First-principles data

formula, method, ionisation potential [eV], E_ea [eV]
"slab of Si(111) (surface site fractions ⅔ H and ⅓ Cl, lattice strain −2%)", r2SCAN, 5.15, 4.61